DFT results

We ran DFT-PBEsol on Cs2MgClI3 (space group Immm) and found that its min. optical phonon freq. at Γ (imag. as negative) is 24.55 cm^-1.
When C10H8Br2Fe (space group P21) (at 3 GPa) is calculated with HSE06+D3(BJ), the min. optical phonon freq. at Γ (imag. as negative) is 44.21 cm^-1.
When Au2Pd6Re (space group C2/m) is calculated with MACE-MPA-0 (machine-learned potential), the min. optical phonon freq. at Γ (imag. as negative) is 66.87 cm^-1.
We ran GFN1-xTB (tight binding) on 4H-Ge and found that its min. optical phonon freq. at Γ (imag. as negative) is 41.84 cm^-1.
When FeGe4NiY2 (space group Amm2) is calculated with DFT-r2SCAN, the min. optical phonon freq. at Γ (imag. as negative) is 43.77 cm^-1.
When SrInSn4 (space group Immm) is calculated with MACE-MPA-0 (machine-learned potential), the min. optical phonon freq. at Γ (imag. as negative) is 41.04 cm^-1.
When Ba5Mg (space group P4/mmm) is calculated with HISS, the min. optical phonon freq. at Γ (imag. as negative) is 27.22 cm^-1.
We ran DFT-PBEsol on Ti2Cu4Ni2B (space group I4/mmm) and found that its min. optical phonon freq. at Γ (imag. as negative) is -51.82 cm^-1.
When Ca2F2O (space group P-3m1) is calculated with DFT-PBEsol, the min. optical phonon freq. at Γ (imag. as negative) is 155.1 cm^-1, the mean electronic dielectric constant ε∞ is 2.901, the mean long-wavelength refractive index is 1.703 and the birefringence Δn (ne − no) is -0.069.
When Mn2O6TiZn (space group R3) is calculated with DFT-r2SCAN, the min. optical phonon freq. at Γ (imag. as negative) is 129.8 cm^-1.
We ran MACE-MPA-0 (machine-learned potential) on CuSnBiSb (space group Pm) and found that its min. optical phonon freq. at Γ (imag. as negative) is 27.71 cm^-1.
We ran PET-OMAD-S (machine-learned potential) on SnZn5SeTe5 (space group Cm) and found that its min. optical phonon freq. at Γ (imag. as negative) is -38.19 cm^-1.
We ran DFT-PBEsol on O8Pb2Sn3 (space group C2/m) and found that its min. optical phonon freq. at Γ (imag. as negative) is 73.51 cm^-1, its mean electronic dielectric constant ε∞ is 4.815 and its mean long-wavelength refractive index is 2.194.
We ran DFT-r2SCAN on C40 CrSi2 (space group P6222) (+1% uniaxial strain along [0001], other dimensions held) and found that its min. optical phonon freq. at Γ (imag. as negative) is 209.7 cm^-1.
When CdHgSTe (space group R3m) is calculated with PET-MAD-S 1.6 (machine-learned potential), the min. optical phonon freq. at Γ (imag. as negative) is 21.23 cm^-1.
When BaSrCd2 (space group R3m) is calculated with MACE-MPA-0 (machine-learned potential), the min. optical phonon freq. at Γ (imag. as negative) is 56.79 cm^-1.
We ran MACE-MPA-0 (machine-learned potential) on CdMn2SSe2 (space group Imm2) (remark: not the ground state) and found that its min. optical phonon freq. at Γ (imag. as negative) is 49.99 cm^-1.
When SrCu2SbF8 (space group P-1) is calculated with SevenNet-l3i5 (machine-learned potential), the min. optical phonon freq. at Γ (imag. as negative) is -118.1 cm^-1.
When Li2Nb2Se3S (space group P3m1) is calculated with DFT-PBEsol, the min. optical phonon freq. at Γ (imag. as negative) is 49.66 cm^-1.
When Nb2Mn3Mo (space group R-3m) is calculated with DFT-PBEsol, the min. optical phonon freq. at Γ (imag. as negative) is 134.4 cm^-1.
When AlGaLaPbZn (space group P4mm) is calculated with PET-OMAD-S (machine-learned potential) (remark: doubtful: it relaxed to a cell whose proportions differ from the given one's by over 8%), the min. optical phonon freq. at Γ (imag. as negative) is -31.16 cm^-1.
We ran MACE-MPA-0+D3(BJ) (machine-learned potential) on Au2GeHgS4 (space group Pmn21) and found that its min. optical phonon freq. at Γ (imag. as negative) is 15.21 cm^-1.
When Cl4CsIn2Tl (space group P2/m) is calculated with DFT-PBEsol, the min. optical phonon freq. at Γ (imag. as negative) is -61.80 cm^-1, the mean electronic dielectric constant ε∞ is 4.238 and the mean long-wavelength refractive index is 2.059.
We ran PET-OMat-S (machine-learned potential) on Ag2SnTiTe4 (space group Fmm2) and found that its min. optical phonon freq. at Γ (imag. as negative) is 27.01 cm^-1.